First-principles data

[B3LYP-D4/C-PCM with no outer waters] neutral complex [TaO(C2H4NO2)(OH)2(H2O)] in water, distorted octahedral, singlet, ligand bound by 1 amine N and 1 carboxyl O; ligand, in any protonation state: glycinate: Ta-O(carboxy) bond length = 2.087 Å, tantalum–amine nitrogen bond length = 2.307 Å, Ta–O(oxido) bond length = 1.765 Å, length of the Ta–O(H) bond = 1.954 Å, Ta–O(H2O) bond length = 2.415 Å